DFT results

Formula; Case; Functional; Remark; Energy of the transition state less that on the clean surface, both relative to the gas [eV]
reaction Mo(C6H6)(CO)3* → Mo(cyclo[CCHCHCHCHCH])(CO)3* + H* on the (110) surface of Mo precovered with 9.1 NH per square nanometre; surface cell area 1.75 nm²; RPBE//rev-vdW-DF2; "the barrier may be too high, as the path starts above the reactants' lowest state; counts from the reactant's rearranged layer; the top may be too high, as its layer is in a higher form than the reactant's; it binds differently on the clean surface"; 2.51
elementary step Ru(acac)3* → Ru(CH3C(O)CHC(CH2)O)(acac)2* + H* on Ru(10-15) with 5.9 Si nm⁻² preadsorbed; 1.69 nm² cell, acac: acetylacetonate; RPBE//rev-vdW-DF2; it binds differently on the clean surface; 2.57
reaction Rh(C2H4)2(acac)* → Rh(C2H4)(acac)* + C2H4* on Rh(211) precovered with 11.2 B per nm²; 1.78 nm² cell, acac: acetylacetonate; r²SCAN+rVV10//rev-vdW-DF2; "the same calculation in rev-vdW-DF2 missed its lab check on clean surfaces' barriers; DFT didn't follow the whole path; the slab's lower magnetic state isn't used; it binds differently on the clean surface"; 0.04